DFT results

GGA-PBEsol run on ordered Ta0.25Nb0.75N in R-3m, at 7.5 GPa finished: DOS within ~0.2 eV of EF = 0.428 states/eV per atom
r²SCAN run on FeCo2Ni in P-6m2 finished: DOS within ~0.2 eV of EF = 0.783 states/eV per atom, mean carrier speed at the Fermi energy = 3.429 10⁵ m/s, near-EF spin polarization = -67.44 %, largest on-site spin moment = 2.724 μ_B
GGA-PBE run on SiGe2 in Pnnm finished: DOS within ~0.2 eV of EF = 0.338 states/eV per atom
PBE+D3(BJ) run on LuAuSn in F-43m, +1.6% uniaxial strain along [001], other dimensions held finished: DOS within ~0.2 eV of EF = 0.081 states/eV per atom